DFT results

| crystal | space group | case | method | remark | result |
|---|---|---|---|---|---|
| gas-phase ion-pair formation e⁻ + V(O)Me → VMe⁺ + O⁻ + e⁻ | - | - | B2GP-PLYP-D3(BJ)//ωB97X-D3(BJ) | not checked against measurements; a structure keeps a stray imaginary mode | thermochemical onset at 0 K 11.88 eV |
| W at an Pd site in a-Pd78Cu6Si16 | - | mean over sites | RPBE on r2SCAN geometries | not checked against measurements; a learned potential made the glass; sites were chosen for an easy hop of the host's atom | migration barrier into a neighboring Pd vacancy 0.47 eV |
| vanadium trialuminide | I4/mmm | site-exchange disorder, D022 structure, long-range order parameter 0.00, where 1 is ordered and 0 random | DFT-PBEsol | a cell changed shape, which a film might not allow | shortest V–V distance 2.48 Å; closest V···Al contact 2.56 Å; shortest Al–Al distance 2.59 Å |
| CH3CH2CH3 on Ru(0001) | - | - | rev-vdW-DF2 | this method missed its lab check | energy of adsorption (negative = exothermic) -0.40 eV; ΔE_form (ref. CH4(g) and H2(g)) 0.93 eV |
| surface reaction WCl5* + Si* → WCl4* + SiCl* on the Si-terminated (112) surface of tetragonal WSi2 | - | - | rev-vdW-DF2 | a lower path, on which other bonds change too, may exist; a reactant or product has no intact minimum | d(W–Cl) at the transition state for the bond being cleaved 3.08 Å; forming Cl-Si bond distance at the TS 2.25 Å; transition-state imaginary-mode wavenumber with immobile slab atoms, sign dropped 126 cm-1; net adsorbate charge at the transition state from Bader analysis -1.26 e; ZPVE correction to the forward barrier height -0.01 eV |
| bixbyite yttrium(III) oxide | - | Ag interstitial | r2SCAN with HSE06 band edges | a lower state may be missing; the carriers may be the host's own; a charge may not be stable; a further charge may be stable | maximum stable charge state, q_max 3 e |
| interstitial H in amorphous In-Ga-Zn oxide (In:Ga:Zn = 2:3:1) | - | mean over sites, Fermi level at the conduction band minimum, against ½H2 | HISS | a learned potential made the glass; not checked against measurements; some of its traps are shallow in r2SCAN, and may ionise in a larger cell | formation energy in charge state -1 0.25 eV |
| gas-phase reaction AlH2(acac) → AlH(CH3C(O)CHC(CH2)O) + H2 | - | acac: acetylacetonate | transition-state theory on r2SCAN-D4//PBE0-D3(BJ) with Lindemann falloff | the same calculation in ωB97M-V missed its lab check on main-group rates | log10 of the first-order rate constant in s⁻¹ at 300 °C under 100 Pa of N2 -4.0 |
| a shorted capacitor of polar (Pca21) ZrO2 (001) between B-ended ZrB2(0001) electrodes | - | 8 cation planes thick, AlB2-type ZrB2 strained to fit the film, abrupt single-domain model, polarization counted from cubic fluorite | LDA on r2SCAN+rVV10 geometries | the same calculation in r2SCAN+rVV10 missed its lab check; includes any change in the interface's bonding | n-type Schottky barrier for P away from the electrode relative to P toward it -0.11 eV |
| diamond cubic elemental silicon | - | Be on a lattice site, in its lowest form at each charge | DFT-HSE06 | the spin is unsure; a charge isn't stable at this strain | ε(0/-1) − E_VBM at +2% (001) biaxial strain, lowest-energy orientation -0.062 eV; CTL (0/-1) from the valence band edge at -1% strain, [110] uniaxial loading, most favourable orientation -0.005 eV |
| InGaZnO4 (amorphous, initially bare) after HF adsorption to a surface coverage of 6.0 per square nanometer | - | 1.16 nm² cell | r2SCAN+rVV10 | a rebuilt layer, which a real surface needn't reach; one patch of a glass that a learned potential made | vacuum level offset between the modified and unmodified surfaces (modified minus unmodified), referenced to the bulk-like region of the slab -0.83 eV |
| Zn/O co-substituted wurtzite Al0.67Sc0.33N (2.08% of cation sites Zn, 2.08% of anion sites O) | - | stress-free, one quasi-random Al31Sc16ZnN47O cell, single domain | DFT-HSE06 | not checked against measurements | 33 component of the piezoelectric stress tensor e 2.80 C/m2; 31 component of the piezoelectric stress tensor e -0.76 C/m2; 15 component of the piezoelectric stress tensor e -0.25 C/m2; e31,f piezoelectric coefficient of a substrate-clamped film -2.68 C/m2 |
| Ge4SSe3 | P-1 | C-on-S substitution, an ordered alloy | DD-RSH-CAM | - | d_NN(C–Ge) at q = 0 1.82 Å; magnitude of the C displacement from its lattice site for defect charge 0 0.44 Å; d_NN(C–Ge) at q = -1 2.03 Å; magnitude of the C displacement from its lattice site for defect charge -1 0.32 Å; d_NN(C–Ge) at q = -2 2.01 Å; magnitude of the C displacement from its lattice site for defect charge -2 0.31 Å |
| Nb3Te4 | P63/m | r2SCAN structure | r2SCAN+SOC | without dispersion, so weakly bound layers or chains may lie too far apart | ⟨v_F⟩ 2.55 ×10⁵ m/s |
| amorphous phase of In-Ga-Zn-O with 1:3:2 cation stoichiometry | - | O atom (neighbours Ga at 1.95 Å (which has 5 O), Zn at 1.96 Å (4 O), Zn at 2.00 Å (4 O), In at 2.20 Å (5 O)), defect-free, quenched sample 3, 1 eV broadening, energy scale calibrated to ZnO's measured peak | r2SCAN with a full core hole | not checked against measurements; a learned potential made the glass | O K-edge XANES peak height (absolute cross section, peak 1 of 3) 1.18 Mb; O K-edge XANES peak height (absolute cross section, 2nd of 3 peaks) 0.89 Mb; σ_peak (O K-edge XAS, peak 3 of 3) 0.78 Mb |
| [Zn(C4H2O4)(H2O)5](aq) | - | octahedral, singlet, ligand bound by 1 carboxyl O; ligand, in any protonation state: maleate | B3LYP-D4/C-PCM with no outer waters | - | r(O–H) for the most positive H 0.971 Å; zero-point vibrational energy 478.9 kJ/mol; coordination number of Zn 6 |